compound & space group & method & average volume per atom [Å³/atom] \\
\hline
BiSnHg₂Cs₃ & P2₁/m & r²SCAN & 46.5 \\
AlHfVO6 & Pna21 & r²SCAN+rVV10 & 9.7 \\
In2GeSe5 & R-3m & r²SCAN+rVV10 & 24.0 \\
FeBi3 & Pnma & r²SCAN+rVV10 & 27.2 \\